monoclinic zirconia, Au_Zr, charge +2, spin 1/2, about C1 symmetry, nucleus: Zr with 7 O at 2.03 to 2.28 Å, 2.17 Å from the atom with the most spin; PBEsol on HSE06 geometries (remark: the isotropic part is numerically unsure by about 3 MHz; the isotropic part lacks core polarization); ⁹¹Zr Fermi contact term A_iso: 8.82 MHz
beta-silicon nitride, O_N–Al_Si pair, on the N site with 3 Si neighbours at a mean 1.73 Å, net spin 1 μB at charge -1 and 0 μB at charge -2; HISS + one-dimensional multiphonon theory with HSE06 coupling (remark: one charge is never the lowest (negative U); the pair isn't bound at some charges; such values missed their lab check badly, and real capture can be far faster); direct multiphonon electron capture cross-section at 300 K, charge state -1: 8.4e-19 cm²
Ge (germanium), Cr_Ge, neutral, 2 unpaired electrons; HSE06 (partly with r²SCAN force constants) + T-matrix and Boltzmann transport (remark: the same calculation in r2SCAN missed its lab check; leaves out scattering by the defect's spin or reorientation; from a small supercell, whose images affect the defect strongly); n_defect for a 10% reduction in κ_L at 300 K: 7.7e+18 cm⁻³; n_defect for a 50% reduction in κ_L at 300 K: 1.6e+20 cm⁻³
the gas-phase dissociative electron attachment e⁻ + Cr(CO)4(NCMe) → Cr(CO)3(NCMe)⁻ + CO, NCMe: acetonitrile; r²SCAN-D4//ωB97X-D3(BJ) (remark: not checked against measurements; the double hybrid and the other functionals disagree); thermodynamic threshold energy at 0 K: -0.42 eV
amorphous In-Ga-O with In:Ga = 1:2, Ga atom (neighbours O at 1.86, 1.91 and 1.96 Å; nearest metal In at 3.08 Å; 1.82 Å from the defect) with the most spin in its sphere at an O vacancy with one H 3.7 Å away (charge 0; as H on metal; the missing O was bonded to 3 Ga; the metals nearest to the vacant site are Ga at 1.8 Å, Ga at 1.9 Å, In at 2.7 Å, Ga at 2.9 Å and Ga at 3.8 Å); r2SCAN (remark: a learned potential made the glass; this form is never the stable one in HSE06); s-projected atomic spin population (PAW sphere): 0.134 electrons; l = 1 projected spin population in the atom's PAW augmentation sphere: 0.103 electrons; n_d↑ − n_d↓ in the atom's PAW sphere: 0.002 electrons
gaseous Sc(SMe)3⁻, doublet, anion of: tris(methanethiolato)scandium; ωB97X-D3(BJ); Sc(center)–S(ligand) distance: 2.485 Å; S–Sc–S interatomic angle: 120 degrees
the gas-phase dissociation MgCp2(NH3) → MgCp(NH3) + Cp; PBE0-D3(BJ)//ωB97X-D3(BJ) (remark: not checked against measurements); bond dissociation energy D_0: 3.25 eV
zinc-blende ZnS, Kᵢ; HSE06; minimum K–S interatomic distance in charge state 0: 2.65 Å
cubic ZnTe (zinc telluride) (F4̄3m), (100) surface plane, 18.3 Å slab, relaxed in the 1×1 cell, cut between atomic planes 1.53 Å apart, with Zn outermost on one side and Te on the other; r2SCAN (remark: the clean faces are a reconstruction, which may need heat to form; may depend on the slab's thickness); vacuum work function (on the side cut with Zn outermost): 4.02 eV; vacuum work function (on the side cut with Te outermost): 6.26 eV
Si₀.₅Ge₀.₅(100) with OH and H coadsorbed at the Si and Ge sites, respectively, of every dimer, on alternate sides of the row, N atom (in C8H26N4Sn; bonded to 2 C and Sn) of reacted Sn(NMe2)4 (turned into C8H26N4Sn (with H2 from the slab, on Ge)), coverage 0.82 per nm²; PBEsol ΔSCF on r²SCAN+rVV10 geometries (remark: its lab check passed, but had no case like this; one random arrangement of the alloy; other products may be lower); BE(N 1s) relative to E_vac of the surface prior to adsorption (single-line experimental calibration): 402.55 eV
In-Ga-Zn oxide (amorphous, 5:1:3 metal atomic ratio), In atom (bonded to 6 O; 2.82 Å from the defect) at interstitial H (charge -1; as a hydroxyl; nearest metals Zn at 2.5 Å, Zn at 2.8 Å, In at 2.8 Å, In at 2.8 Å and Zn at 2.8 Å); LAK on r²SCAN geometries (remark: such values missed their lab check, which had only other elements; a learned potential made the glass; it may ionize in a larger cell; metals trap two of the electrons, and in HSE06 such forms are almost never as stable as charge +1; includes a lasting rearrangement of the glass); indium-115 quadrupolar coupling C_Q: 292 MHz
Si (silicon), Cᵢ–Au_Si pair, net spin 1 μB at charge 0 and 0 μB at charge -1; r2SCAN (remark: the spin is unsure; the same atoms are lower as another defect; may be a broken-symmetry spin state; other motions may carry the capture; such barriers missed their lab check, and real ones can be far lower); Marcus activation energy for hole capture by the defect in charge state -1: 0.48 eV
surface reaction CH₃NC(CH₃)NCH(ads) + O(ads) → CH₃NC(CH₃)NC(ads) + OH(ads) on Co(0001); harmonic transition-state theory on rev-vdW-DF2 (remark: this method missed its lab check on barriers); log10(k_f/s⁻¹) at 200 °C, per site at unit coverages: 0.6; log10(k_f/s⁻¹) at 300 °C, per site at unit coverages: 2.8; log10(k_f/s⁻¹) at 400 °C, per site at unit coverages: 4.4; common logarithm of the rate constant of the back reaction in s⁻¹ per site, at 300 °C and unit coverages: 3.3
interstitial F in the subsurface of Si-terminated tetragonal WSi₂(112), the most weakly bound atom of an adsorbed layer of 4.8 F atoms/nm² (4 per cell), with the others left on the surface, most stable site 2.15 to 4.3 Å deep; rev-vdW-DF2 (remark: metastable, as a structure with a displaced host atom lies lower); ν_min(F) (lowest of 3 modes, fixed host): 333 cm⁻¹; middle of three vibrational eigenfrequencies with only the F atom free to move: 362 cm⁻¹; frozen-host frequency of the hardest of the three vibrational modes of the fluorine atom: 392 cm⁻¹
α-cristobalite SiO2(101) with 4.9 single silanols per nm², band of the bend of CH bonded to two C and Ru (the 7th highest in wavenumber of 8 such; one mode per cell) at the reacting site after the step Ru(chd)(CO)3 → Ru(chd)(CO)2* + CO (chd = 1,3-cyclohexadiene), 1.6 nm² cell; PBEsol (remark: not checked against measurements; the product may have lower forms); IR band intensity per simulation cell (electric field along the surface normal): 0.3 km/mol
cubic PtAl₂ (platinum dialuminide) (Fm3̄m), atomic site-swapping disorder, long-range order parameter 0.74, where 1 is ordered and 0 random, atoms at rest, averaged over directions; LDA + Kubo-Greenwood on PBEsol geometries (remark: not checked against measurements; spin-orbit coupling, which is left out, would probably raise it); ρ_res: 42.3 uOhm cm
HfZrO4 (Pc), Al on Hf's site next to Si on Hf's site, polar orthorhombic phase, Hf and Zr in alternate (001) planes, charge 0, spin 1/2, about C1 symmetry, nucleus: Zr with 7 O at 2.05 to 2.32 Å, 3.44 Å from the atom with the most spin; DD-PBE0 on HSE06 geometries (remark: a lower, rearranged state exists); C_Q(⁹¹Zr): -22.7 MHz; integrated spin magnetization in the atom's Voronoi volume: -0.001 electrons
interstitial O atom in the vicinity of the a-HfO₂/a-InGaZnO₄ interface, 0.8 Å into the amorphous HfO2 from interface 2, bonded to 1 Hf + 1 In + 1 O at charge 0, bonded to 3 Hf + 1 In at charge -2; HSE06 (remark: one site in one model; a metastable level; not converged with the cell's size; this method missed its lab check); Fermi level above the amorphous InGaZnO₄ VBM at which charge states -1 and -2 have equal formation energy: 2.01 eV; depth of the (-1/-2) defect level below the conduction band edge of amorphous InGaZnO₄: 0.61 eV; Fermi level above the amorphous HfO₂ VBM at which charge states -1 and -2 have equal formation energy: 1.50 eV; depth of the (-1/-2) defect level below the conduction band edge of amorphous HfO₂: 4.05 eV
A-lanthanum oxide, N_O–F_O pair, charge -1, spin 1/2, on the O site with 6 La at a mean 2.73 Å and the O site with 4 La at a mean 2.39 Å, about Cs symmetry, nucleus: F with 6 La at 2.73 to 2.87 Å and 5 O at 3.02 to 3.10 Å, part of the defect, 5.04 Å from the atom with the most spin; HSE06 (remark: this charge is never the stable one; the defect's images may have set the spin's place); integrated spin magnetization in the atom's Voronoi volume: 0.015 electrons
hydroxylated wz-ZnO ((101̄0)) with surface densities of 3.0 terminal OH, 3.0 bridging OH and 3.0 H₂O per nm², reaction O-H* + SiH2(NEt2)2 → O-SiH2(NEt2)* + HNEt2 (first ligand exchange), 1.34 nm² cell; r²SCAN+rVV10 (remark: crowded by its periodic images); ΔZPE‡ (transition state minus adsorbed state): -0.02 eV; ZPE correction to the transition state energy, referenced to the separated reactants: 0.00 eV
monoclinic hafnium oxide, Sr_Hf–Nb_Hf pair, charge 0, spin 1/2, about C1 symmetry, nucleus: O with 1 O at 2.08 Å and 4 Hf at 2.19 to 2.46 Å, 2.08 Å from the atom with the most spin; r²SCAN on HSE06 geometries (remark: this charge is never the stable one); ¹⁷O NQCC: -6.19 MHz; integrated spin magnetization in the atom's Voronoi volume: 0.416 electrons
vitreous InGaZnO₄, reaction Ga-O + NH3 → Ga-NH2 + H-O of one molecule with one Ga-O bond, at one 1.84 Å bond picked as typical, with the attacked Ga bonded to 4 O, and the leaving O to 2 Ga and 1 Zn at angles of 111° and 113° to the bond; transition-state theory on r²SCAN+rVV10 (remark: not checked against measurements; a learned potential made the glass; other bonds change too; the search is unsure in glasses with a metal; includes the molecule's move from another atom, where it may react more easily; the attacked bond doesn't fully break; no tunnelling or back reaction); decadic logarithm of the rate coefficient in s⁻¹ for a molecule in the site neighbouring the bond at 400 °C: 2.4; decadic logarithm of the rate coefficient in s⁻¹ for a molecule in the site neighbouring the bond at 900 °C: 7.1
first saddle point on the reaction path for Si–Ge bond breaking by water with H₃PO₄ assistance in the water-solvated SiGe model cluster SiH₃-GeH₃, 3 further explicit waters, etchant at 1 mol/L, direct path with no adduct; at this point: Si-O forms, Si-Ge breaks and H transfer; ωB97M-V/SMD//B3LYP-D4; Wiberg bond order (WBO) of the silicon–germanium bond to the leaving group: 0.42; IAO atomic charge at the Si centre: 0.85 e; intrinsic atomic orbital (IAO) charge of the departing germanium: -0.22 e; forming-bond Si–O Wiberg index: 0.54
reaction Ni(EtCp)2* → Ni(cyclo[C(CHCH3)CHCHCHCH])(EtCp)* + H* on Ni/Si-terminated NiSi(111) precovered with 2.6 Si per nm², 1.54 nm² cell; harmonic transition-state theory on RPBE//rev-vdW-DF2 (remark: may be too fast, as any rise to the separated fragments isn't counted); log10(k_f/s⁻¹) at 200 °C: 5.9; log10(k_f/s⁻¹) at 300 °C: 7.3; log10(k_f/s⁻¹) at 400 °C: 8.2; log10 of the reactive sticking coefficient at 300 °C: -11.0
gas-phase addition of H₂O to copper mono(acetylacetonate) affording CuH(acac)(OH), acac: acetylacetonate; transition-state theory with Eckart tunneling on ωB97M-V//ωB97X-D3(BJ) (remark: this method missed its lab check on rates; in ωB97M-V at 300 °C it's limited by the product's own Gibbs energy, so only an upper bound; a species has a lower, rearranged form; may be far slower at low pressure); base-10 logarithm of the limiting high-pressure rate constant k_∞ in cm³ molecule⁻¹ s⁻¹ at 100 °C: -29.4; base-10 logarithm of the limiting high-pressure rate constant k_∞ in cm³ molecule⁻¹ s⁻¹ at 200 °C: -26.0; base-10 logarithm of the limiting high-pressure rate constant k_∞ in cm³ molecule⁻¹ s⁻¹ at 300 °C: -23.8; base-10 logarithm of the limiting high-pressure rate constant k_∞ in cm³ molecule⁻¹ s⁻¹ at 400 °C: -22.2
amorphous In-Ga-Zn oxide (In:Ga:Zn = 5:1:6), O atom (bonded to 3 In and 1 Zn at 1.96 to 2.22 Å), defect-free, quenched sample 7; r2SCAN (remark: such values missed their lab check; a learned potential made the glass); oxygen-17 quadrupolar coupling C_Q: 3.52 MHz; EFG asymmetry parameter η: 0.48
unpassivated (010) face of β-Ga₂O₃, ordered monolayer of the phosphonic acid C18H39O3P (R-PO(OH)2 → RPO3H* + H*, R = octadecyl, H* on a surface anion), 4.37 molecules per nm², 3 per cell; rev-vdW-DF2 (remark: this kind of calculation missed its lab check; such tilts were far too large; protons moved, so the layer isn't quite the equation's product); average inclination of the tails to the substrate normal: 36.7 degrees
the reaction H2O* + Cl* → HCl* + OH* on Al/Cu-terminated θ-CuAl2(101); rev-vdW-DF2 (remark: this method missed its lab check; the top lies below the separated reactants or products); activation energy E_a (reference: reactants adsorbed separately): 0.60 eV
perovskite BaTiO₃/CaTiO₃ (110) superlattice, 1 and 1 cation planes in turn, stress-free, space group Amm2, pseudocubic axes a ≤ b; LDA (remark: not checked against measurements; functionals give different forms of the perovskite cell); mean Ti polar displacement ⟨u_a⟩: 0.000 Å; average Ti polar off-centering along b: 0.259 Å; mean polar displacement Δ_Ti along c: 0.000 Å
a single C adatom on monolayer MoSe2; r²SCAN+rVV10 (remark: this method missed its lab check on barriers; the adatom is metastable, as it's lower once it enters or rearranges the surface; it may sink or react before it hops); E_d (hopping, easiest direction): 2.178 eV
Si vacancy near the interface of SiO₂ on the (112̄0) face of 4H-SiC, 3.8 Å into the 4H-SiC from interface 1, at a site bonded to 4 C; r2SCAN (remark: one site in one model; the same calculation in HSE06 missed its lab check); trap energy E_T − E_V for the -1/-2 transition, with E_V of 4H-SiC: 2.02 eV; trap energy E_T − E_V for the -2/-3 transition, with E_V of 4H-SiC: 2.52 eV
amorphous Ga-Zn-O with Ga:Zn = 2:1, Ga atom (neighbours O at 1.81, 1.83, 1.84 and 1.89 Å; nearest metal Ga at 3.01 Å; 4.98 Å from the defect) at an O vacancy holding one H (charge 0; as H on metal; the missing O was bonded to 2 Ga and 1 Zn; nearest metals Ga at 1.7 Å, Ga at 1.9 Å, Zn at 2.0 Å, Zn at 3.1 Å and Ga at 3.3 Å); HSE06 on r²SCAN geometries (remark: not checked against measurements; a learned potential made the glass; it may ionize in a larger cell; this method's Ga and In couplings were 30 to 70% too small in two measured radicals; the isotropic part lacks core polarization; this form is never the stable one in HSE06); a_iso for ⁶⁹Ga: 157 MHz; ⁶⁹Ga hyperfine tensor principal component with the smallest absolute value: 153 MHz; ⁶⁹Ga HFC tensor principal value of intermediate magnitude: 153 MHz; principal ⁶⁹Ga hyperfine coupling constant of largest magnitude: 165 MHz